{"compound": "AlGaTe2", "space_group": "P-6m2, hexagonal", "method": "r²SCAN and r²SCAN+rVV10", "static relative permittivity": 9}